r²SCAN gives wurtzite GaN with 8.33% Li and 16.7% Ti on the cation sublattice (stress-free, one quasi-random Ga36Ti8Li4N48 cell, single domain) (remark: not checked against measurements) a piezoelectric tensor element e33 of 0.98 C/m², a piezoelectric tensor element e31 of -0.31 C/m², a piezoelectric tensor element e15 of -0.18 C/m² and an e31,f of -0.64 C/m². PBEsol gives Mg- and Nb-codoped o-HfO2 (Pca2₁), Mg at 3.12% and Nb at 6.25% of the cation sublattice (stress-free, one quasi-random Hf29Nb2MgO64 cell, single domain, axis 1 the long one and 3 along the polarization as counted from fluorite) (remark: not checked against measurements) a piezoelectric tensor element e33 of -1.35 C/m², a piezoelectric tensor element e31 of -1.73 C/m², a piezoelectric tensor element e32 of -1.47 C/m², a piezoelectric tensor element e15 of -0.26 C/m² and a piezoelectric tensor element e24 of 0.70 C/m². PBEsol predicts that La- and V-codoped o-ZrO2 (Pca2₁), La at 3.12% and V at 3.12% of the cation sublattice (stress-free, one quasi-random Zr30LaVO64 cell, single domain, axis 1 the long one and 3 along the polarization as counted from fluorite) (remark: not checked against measurements) has a piezoelectric tensor element e33 of -1.87 C/m², a piezoelectric tensor element e31 of -2.33 C/m², a piezoelectric tensor element e32 of -2.01 C/m², a piezoelectric tensor element e15 of -0.41 C/m² and a piezoelectric tensor element e24 of 0.82 C/m². r²SCAN gives Sn-doped polar orthorhombic Hf0.5Zr0.5O2 (Pca2₁) with Sn on 6.25% of cation sites ((111) film at -2% biaxial strain, one quasi-random Hf15Zr15Sn2O64 cell, single domain, axis 1 the long one and 3 along the polarization as counted from fluorite) (remark: not checked against measurements) a piezoelectric tensor element e33 of -1.86 C/m², a piezoelectric tensor element e31 of -1.70 C/m², a piezoelectric tensor element e32 of -1.77 C/m², a piezoelectric tensor element e15 of -0.24 C/m² and a piezoelectric tensor element e24 of 0.66 C/m². r²SCAN gives Hf0.25Zr0.75O2:Mg (Pca2₁, 6.25% cation-site substitution, 3.12% of O sites vacant for charge balance) (stress-free, one quasi-random Zr23Hf7Mg2O62 cell, single domain, axis 1 the long one and 3 along the polarization as counted from fluorite) (remark: not checked against measurements) a piezoelectric tensor element e33 of -0.68 C/m², a piezoelectric tensor element e31 of -0.90 C/m², a piezoelectric tensor element e32 of -1.20 C/m², a piezoelectric tensor element e15 of -0.05 C/m² and a piezoelectric tensor element e24 of 0.69 C/m². r²SCAN predicts that wurtzite AlN with Fe on 25% of the cation sites (stress-free, one quasi-random Al36Fe12N48 cell, single domain) (remark: not checked against measurements; an electronic state is unsure) has a piezoelectric tensor element e33 of 1.32 C/m², a piezoelectric tensor element e31 of -0.51 C/m², a piezoelectric tensor element e15 of -0.22 C/m² and an e31,f of -0.98 C/m². LDA gives Hf0.5Zr0.5O2:Ba (Pca2₁, 6.25% cation-site substitution, 3.12% of O sites vacant for charge balance) ((111) film at 0% biaxial strain, one quasi-random Hf15Zr15Ba2O62 cell, single domain, axis 1 the long one and 3 along the polarization as counted from fluorite) (remark: not checked against measurements) a piezoelectric tensor element e33 of -1.80 C/m², a piezoelectric tensor element e31 of -1.17 C/m², a piezoelectric tensor element e32 of -1.92 C/m², a piezoelectric tensor element e15 of -0.19 C/m² and a piezoelectric tensor element e24 of 0.54 C/m². r2SCAN+rVV10 gives ZrO2:Ce in the polar orthorhombic phase at 12.5% cation substitution, the dopants filling adjacent (100) cation planes in turn (stress-free, Zr28Ce4O64 cell, single domain, axis 1 the long one and 3 along the polarization as counted from fluorite) (remark: not checked against measurements) a piezoelectric tensor element e33 of -2.13 C/m², a piezoelectric tensor element e31 of -1.67 C/m², a piezoelectric tensor element e32 of -2.12 C/m², a piezoelectric tensor element e15 of -0.21 C/m² and a piezoelectric tensor element e24 of 0.72 C/m². HSE06 gives Hf0.25Zr0.75O2:Ga (Pca2₁, 12.5% cation-site substitution, 3.12% of O sites vacant for charge balance) (stress-free, one quasi-random Zr21Hf7Ga4O62 cell, single domain, axis 1 the long one and 3 along the polarization as counted from fluorite) (remark: not checked against measurements; the polar phase is strongly distorted) a piezoelectric tensor element e33 of -1.37 C/m², a piezoelectric tensor element e31 of -1.38 C/m², a piezoelectric tensor element e32 of -1.78 C/m², a piezoelectric tensor element e15 of -0.15 C/m² and a piezoelectric tensor element e24 of 0.67 C/m². PBEsol gives polar orthorhombic (Pca21) HfO2 with Y on 3.12% of the cation sites and H on 1.56% of the anion sites (stress-free, one quasi-random Hf31YO63H cell, single domain, axis 1 the long one and 3 along the polarization as counted from fluorite) (remark: not checked against measurements) a piezoelectric tensor element e33 of -1.31 C/m², a piezoelectric tensor element e31 of -1.46 C/m², a piezoelectric tensor element e32 of -1.37 C/m², a piezoelectric tensor element e15 of -0.21 C/m² and a piezoelectric tensor element e24 of 0.66 C/m². r²SCAN predicts that Y- and V-codoped o-ZrO2 (Pca2₁), Y at 6.25% and V at 6.25% of the cation sublattice (stress-free, one quasi-random Zr28Y2V2O64 cell, single domain, axis 1 the long one and 3 along the polarization as counted from fluorite) (remark: not checked against measurements; the polar phase is strongly distorted; functionals disagree widely) has a piezoelectric tensor element e33 of -1.90 C/m². r²SCAN gives HfO2:Ba (Pca2₁, 6.25% cation-site substitution, 3.12% of O sites vacant for charge balance) ((001) film at -2% biaxial strain, one quasi-random Hf30Ba2O62 cell, single domain, axis 1 the long one and 3 along the polarization as counted from fluorite) (remark: not checked against measurements) a piezoelectric tensor element e33 of -0.77 C/m², a piezoelectric tensor element e31 of -1.05 C/m², a piezoelectric tensor element e32 of -1.73 C/m², a piezoelectric tensor element e15 of -0.14 C/m² and a piezoelectric tensor element e24 of 0.55 C/m². PBEsol gives HfO2:Ho (Pca2₁, 18.8% cation-site substitution, 4.69% of O sites vacant for charge balance) (stress-free, one quasi-random Hf26Ho6O61 cell, single domain, axis 1 the long one and 3 along the polarization as counted from fluorite) (remark: not checked against measurements; the polar phase is strongly distorted) a piezoelectric tensor element e33 of 0.06 C/m², a piezoelectric tensor element e31 of 1.15 C/m², a piezoelectric tensor element e32 of 0.25 C/m², a piezoelectric tensor element e15 of 0.34 C/m² and a piezoelectric tensor element e24 of 0.73 C/m². PBEsol predicts that polar orthorhombic (Pca21) Hf0.5Zr0.5O2 with La on 6.25% of the cation sites and Cl on 3.12% of the anion sites (stress-free, one quasi-random Hf15Zr15La2O62Cl2 cell, single domain, axis 1 the long one and 3 along the polarization as counted from fluorite) (remark: not checked against measurements) has a piezoelectric tensor element e33 of -1.43 C/m², a piezoelectric tensor element e31 of -1.54 C/m², a piezoelectric tensor element e32 of -1.68 C/m², a piezoelectric tensor element e15 of -0.22 C/m² and a piezoelectric tensor element e24 of 0.65 C/m². r2SCAN+rVV10 predicts that wurtzite GaN with 16.7% Mg and 16.7% Sn on the cation sublattice (stress-free, one quasi-random Ga32Mg8Sn8N48 cell, single domain) (remark: not checked against measurements) has a piezoelectric tensor element e33 of 1.09 C/m², a piezoelectric tensor element e31 of -0.51 C/m², a piezoelectric tensor element e15 of -0.35 C/m² and an e31,f of -0.84 C/m². r²SCAN gives Mg- and Ta-codoped o-Hf0.5Zr0.5O2 (Pca2₁), Mg at 3.12% and Ta at 6.25% of the cation sublattice (stress-free, one quasi-random Zr15Hf14Ta2MgO64 cell, single domain, axis 1 the long one and 3 along the polarization as counted from fluorite) (remark: not checked against measurements) a piezoelectric tensor element e33 of -1.41 C/m², a piezoelectric tensor element e31 of -2.10 C/m², a piezoelectric tensor element e32 of -1.69 C/m², a piezoelectric tensor element e15 of -0.33 C/m² and a piezoelectric tensor element e24 of 0.69 C/m². LDA predicts that wurtzite Zn0.67Mg0.33O with gallium substituted on 4.17% of cation sites and a compensating cation-vacancy concentration of 2.08% of cation sites (stress-free, one quasi-random Zn29Mg16Ga2O48 cell, single domain) (remark: not checked against measurements) has a piezoelectric tensor element e33 of 1.51 C/m², a piezoelectric tensor element e31 of -0.66 C/m², a piezoelectric tensor element e15 of -0.48 C/m² and an e31,f of -1.52 C/m². PBEsol predicts that HfO2:Nd (Pca2₁, 6.25% cation-site substitution, 1.56% of O sites vacant for charge balance) ((001) film at 0% biaxial strain, one quasi-random Hf30Nd2O63 cell, single domain, axis 1 the long one and 3 along the polarization as counted from fluorite) (remark: not checked against measurements) has a piezoelectric tensor element e33 of -1.41 C/m², a piezoelectric tensor element e31 of -1.47 C/m², a piezoelectric tensor element e32 of -1.43 C/m², a piezoelectric tensor element e15 of -0.24 C/m² and a piezoelectric tensor element e24 of 0.64 C/m². HSE06 predicts that Ba- and W-codoped o-HfO2 (Pca2₁), Ba at 6.25% and W at 6.25% of the cation sublattice (stress-free, one quasi-random Hf28Ba2W2O64 cell, single domain, axis 1 the long one and 3 along the polarization as counted from fluorite) (remark: not checked against measurements) has a piezoelectric tensor element e33 of -2.26 C/m², a piezoelectric tensor element e31 of -4.01 C/m², a piezoelectric tensor element e32 of -1.90 C/m², a piezoelectric tensor element e15 of -0.62 C/m² and a piezoelectric tensor element e24 of 0.38 C/m². LDA predicts that wurtzite ZnO with Na on 8.33% of the cation sites and B on 8.33% of the cation sites (stress-free, one quasi-random Zn40Na4B4O48 cell, single domain) (remark: not checked against measurements) has a piezoelectric tensor element e33 of 1.52 C/m², a piezoelectric tensor element e31 of -0.46 C/m², a piezoelectric tensor element e15 of -0.47 C/m² and an e31,f of -1.24 C/m². r2SCAN+rVV10 gives Ba- and W-codoped o-Hf0.5Zr0.5O2 (Pca2₁), Ba at 6.25% and W at 6.25% of the cation sublattice (stress-free, one quasi-random Hf14Zr14Ba2W2O64 cell, single domain, axis 1 the long one and 3 along the polarization as counted from fluorite) (remark: not checked against measurements) a piezoelectric tensor element e33 of -2.34 C/m², a piezoelectric tensor element e31 of -3.19 C/m², a piezoelectric tensor element e32 of -2.10 C/m², a piezoelectric tensor element e15 of -0.45 C/m² and a piezoelectric tensor element e24 of 0.66 C/m². HSE06 predicts that wurtzite-type Zn0.67Mg0.33O with calcium substituted on 16.7% of the cation sites (stress-free, one quasi-random Zn24Mg16Ca8O48 cell, single domain) (remark: not checked against measurements) has a piezoelectric tensor element e33 of 1.63 C/m², a piezoelectric tensor element e31 of -0.58 C/m², a piezoelectric tensor element e15 of -0.39 C/m² and an e31,f of -1.68 C/m².